[r2SCAN meta-GGA] monoclinic AgBS2 in P2_1, monoclinic: C11 = 40.9 GPa, C12 = 26.9 GPa, C13 = 29.6 GPa, C22 = 34.1 GPa, C23 = 28.5 GPa, C33 = 111 GPa
[r2SCAN meta-GGA] hexagonal Mn2W in P6_3/mmc, hexagonal: mean W Bader volume = 16.9 Å3, mean Mn Bader volume = 11.3 Å3
[r2SCAN meta-GGA] hexagonal AgZr6Sb2 in P-62m, hexagonal: interband imaginary permittivity ε″ at 3 eV = 12, interband imaginary permittivity ε″ at 5 eV = 8.3
[r2SCAN meta-GGA] hexagonal YBaGe4N7 in P6_3mc, hexagonal: mean Ba Bader volume = 23.8 Å3, mean Y Bader volume = 12.4 Å3, mean Ge Bader volume = 9.0 Å3, mean N Bader volume = 14.8 Å3
[r²SCAN+rVV10] cubic Cr2AuTe4 in Fd-3m, cubic: net spin moment = 0.81 Bohr magnetons per atom
[r²SCAN+rVV10] RbBaNbS4 in P21/m: first-neighbor distance r(Nb–S) = 2.27 Å, first-neighbor distance r(Ba–S) = 3.16 Å, first-neighbor distance r(Rb–S) = 3.38 Å
[HSE06 hybrid DFT] rhombohedral Bi2Te3 in R-3c, rhombohedral: calculated direct band gap = 1.08 eV, calculated SOC-corrected band gap = 0.32 eV, calculated minimum direct band gap with spin-orbit coupling = 0.38 eV; vs experiment: Bi2Te3 (R-3m): smallest direct gap 0.18 eV; Bi2Te3 (trigonal, R-3m): band gap 0.13 eV
[r2SCAN meta-GGA] monoclinic Pd5Ba12O2 in C2/m, monoclinic: electronic DOS at the Fermi energy = 0.39 per eV per atom